First-principles data

r2SCAN gives tetragonal NaBa₂Ag₂ in P4/mbm an optical absorption per unit volume of a small spherical particle in water between 400 and 700 nm of 42 μm²/μm³ and an optical absorption per unit volume of a small spherical particle in water between 700 and 1350 nm of 8.3 μm²/μm³. r2SCAN gives tetragonal Ba₂IrAgC in P4/mmm an optical absorption per unit volume of a small spherical particle in water between 400 and 700 nm of 27 μm²/μm³ and an optical absorption per unit volume of a small spherical particle in water between 700 and 1350 nm of 5.8 μm²/μm³. r2SCAN predicts that tetragonal SrIr₂Ga₂ in P4/nmm has an optical absorption per unit volume of a small spherical particle in water between 400 and 700 nm of 16 μm²/μm³ and an optical absorption per unit volume of a small spherical particle in water between 700 and 1350 nm of 5.2 μm²/μm³. r2SCAN predicts that FePdAu in I4mm has an optical absorption per unit volume of a small spherical particle in water between 400 and 700 nm of 17 μm²/μm³ and an optical absorption per unit volume of a small spherical particle in water between 700 and 1350 nm of 4.4 μm²/μm³. r2SCAN+rVV10 predicts that orthorhombic Mg₂ZnBi₂ in Ibam has an optical absorption per unit volume of a small spherical particle in water between 400 and 700 nm of 6.3 μm²/μm³ and an optical absorption per unit volume of a small spherical particle in water between 700 and 1350 nm of 2.3 μm²/μm³. r2SCAN predicts that Co3SnN in Fd-3m has an optical absorption per unit volume of a small spherical particle in water between 400 and 700 nm of 13 μm²/μm³ and an optical absorption per unit volume of a small spherical particle in water between 700 and 1350 nm of 4.1 μm²/μm³. r2SCAN+rVV10 gives BaPd3Bi in Imma an optical absorption per unit volume of a small spherical particle in water between 400 and 700 nm of 21 μm²/μm³ and an optical absorption per unit volume of a small spherical particle in water between 700 and 1350 nm of 6.4 μm²/μm³. r2SCAN+rVV10 gives orthorhombic Sr₂Pd₃Bi₄ in Fmmm an optical absorption per unit volume of a small spherical particle in water between 400 and 700 nm of 17 μm²/μm³ and an optical absorption per unit volume of a small spherical particle in water between 700 and 1350 nm of 6.1 μm²/μm³. r2SCAN predicts that BaZnIn2Sn in Imm2 has an optical absorption per unit volume of a small spherical particle in water between 400 and 700 nm of 13 μm²/μm³ and an optical absorption per unit volume of a small spherical particle in water between 700 and 1350 nm of 4.5 μm²/μm³. r2SCAN predicts that hexagonal Ti₂PtAuAl₂ in P6̄m2 has an optical absorption per unit volume of a small spherical particle in water between 400 and 700 nm of 17 μm²/μm³ and an optical absorption per unit volume of a small spherical particle in water between 700 and 1350 nm of 5.1 μm²/μm³. r2SCAN+rVV10 predicts that orthorhombic Rb₄Zn₇As₇ in Cmcm has an optical absorption per unit volume of a small spherical particle in water between 400 and 700 nm of 4.9 μm²/μm³ and an optical absorption per unit volume of a small spherical particle in water between 700 and 1350 nm of 4.4 μm²/μm³. r2SCAN predicts that cubic Nd₆Pd₁₃Zn₄ in Im3̄m has an optical absorption per unit volume of a small spherical particle in water between 400 and 700 nm of 17 μm²/μm³ and an optical absorption per unit volume of a small spherical particle in water between 700 and 1350 nm of 5.0 μm²/μm³. r2SCAN predicts that orthorhombic CaAg₄Si₂ in Cmmm has an optical absorption per unit volume of a small spherical particle in water between 400 and 700 nm of 24 μm²/μm³ and an optical absorption per unit volume of a small spherical particle in water between 700 and 1350 nm of 7.5 μm²/μm³. r2SCAN predicts that Sn3As2P in I4/mmm has an optical absorption per unit volume of a small spherical particle in water between 400 and 700 nm of 7.2 μm²/μm³ and an optical absorption per unit volume of a small spherical particle in water between 700 and 1350 nm of 4.8 μm²/μm³. r2SCAN gives orthorhombic Ca₂Pd₂Ge₃ in Cmcm an optical absorption per unit volume of a small spherical particle in water between 400 and 700 nm of 15 μm²/μm³ and an optical absorption per unit volume of a small spherical particle in water between 700 and 1350 nm of 6.8 μm²/μm³. r2SCAN gives V in Fddd an optical absorption per unit volume of a small spherical particle in water between 400 and 700 nm of 10 μm²/μm³ and an optical absorption per unit volume of a small spherical particle in water between 700 and 1350 nm of 4.1 μm²/μm³. r2SCAN predicts that orthorhombic Sc₂AsSe in Pmmn has an optical absorption per unit volume of a small spherical particle in water between 400 and 700 nm of 11 μm²/μm³ and an optical absorption per unit volume of a small spherical particle in water between 700 and 1350 nm of 18 μm²/μm³. r2SCAN predicts that tetragonal Ti₂Cu₂Zn in I4/mmm has an optical absorption per unit volume of a small spherical particle in water between 400 and 700 nm of 15 μm²/μm³ and an optical absorption per unit volume of a small spherical particle in water between 700 and 1350 nm of 3.6 μm²/μm³. r2SCAN predicts that TaRh5Zn4 in P4/mmm has an optical absorption per unit volume of a small spherical particle in water between 400 and 700 nm of 15 μm²/μm³ and an optical absorption per unit volume of a small spherical particle in water between 700 and 1350 nm of 5.9 μm²/μm³. r2SCAN predicts that orthorhombic YNi₂Si in Pnma has an optical absorption per unit volume of a small spherical particle in water between 400 and 700 nm of 19 μm²/μm³ and an optical absorption per unit volume of a small spherical particle in water between 700 and 1350 nm of 4.0 μm²/μm³. r2SCAN gives orthorhombic In₇Ga₅ in Pmm2 an optical absorption per unit volume of a small spherical particle in water between 400 and 700 nm of 3.0 μm²/μm³ and an optical absorption per unit volume of a small spherical particle in water between 700 and 1350 nm of 0.82 μm²/μm³. r2SCAN gives hexagonal LaPtSi in P6̄m2 an optical absorption per unit volume of a small spherical particle in water between 400 and 700 nm of 24 μm²/μm³ and an optical absorption per unit volume of a small spherical particle in water between 700 and 1350 nm of 5.3 μm²/μm³. r2SCAN gives orthorhombic La₃GaSn₆ in Cmmm an optical absorption per unit volume of a small spherical particle in water between 400 and 700 nm of 16 μm²/μm³ and an optical absorption per unit volume of a small spherical particle in water between 700 and 1350 nm of 4.5 μm²/μm³. r2SCAN predicts that cubic MgTiRhIr in F4̄3m has an optical absorption per unit volume of a small spherical particle in water between 400 and 700 nm of 12 μm²/μm³ and an optical absorption per unit volume of a small spherical particle in water between 700 and 1350 nm of 4.4 μm²/μm³. r2SCAN predicts that La4NiAu3 in Pmm2 has an optical absorption per unit volume of a small spherical particle in water between 400 and 700 nm of 25 μm²/μm³ and an optical absorption per unit volume of a small spherical particle in water between 700 and 1350 nm of 6.1 μm²/μm³. r2SCAN predicts that monoclinic Ca₂MgCu₂ in C2/c has an optical absorption per unit volume of a small spherical particle in water between 400 and 700 nm of 39 μm²/μm³ and an optical absorption per unit volume of a small spherical particle in water between 700 and 1350 nm of 3.2 μm²/μm³. r2SCAN predicts that Nb5Ru6Sn in Immm has an optical absorption per unit volume of a small spherical particle in water between 400 and 700 nm of 7.3 μm²/μm³ and an optical absorption per unit volume of a small spherical particle in water between 700 and 1350 nm of 2.9 μm²/μm³. r2SCAN predicts that monoclinic NiCu₄Zn in C2/m has an optical absorption per unit volume of a small spherical particle in water between 400 and 700 nm of 20 μm²/μm³ and an optical absorption per unit volume of a small spherical particle in water between 700 and 1350 nm of 4.4 μm²/μm³. r2SCAN gives Sr3Ru4Ga4 in I-43m an optical absorption per unit volume of a small spherical particle in water between 400 and 700 nm of 24 μm²/μm³ and an optical absorption per unit volume of a small spherical particle in water between 700 and 1350 nm of 4.6 μm²/μm³. r2SCAN predicts that CuAu-I-type MnPd has an optical absorption per unit volume of a small spherical particle in water between 400 and 700 nm of 9.7 μm²/μm³ and an optical absorption per unit volume of a small spherical particle in water between 700 and 1350 nm of 2.2 μm²/μm³. r2SCAN+rVV10 predicts that cubic PdSnBi in F4̄3m has an optical absorption per unit volume of a small spherical particle in water between 400 and 700 nm of 17 μm²/μm³ and an optical absorption per unit volume of a small spherical particle in water between 700 and 1350 nm of 3.7 μm²/μm³. r2SCAN+rVV10 predicts that monoclinic La₄BBrCl₄ in C2/m has an optical absorption per unit volume of a small spherical particle in water between 400 and 700 nm of 14 μm²/μm³ and an optical absorption per unit volume of a small spherical particle in water between 700 and 1350 nm of 11 μm²/μm³.